First-principles data

substrate-free ZrO2 film with a thickness of 6 cation layers, cut parallel to the (010) plane of the polar Pca21 crystal, polar axis along c, 2×1 supercell, clean surfaces, 1 Sr substituting for Zr in the outermost cation layer, 1 O vacancy, both per 54 Å² supercell by r2SCAN on r2SCAN+rVV10 geometries (remark: the same calculation in r2SCAN+rVV10 missed its lab check; includes a rearrangement of a face with the dopants in the middle) → E_seg relative to the middle of the film (negative means favorable) -0.913 eV per Sr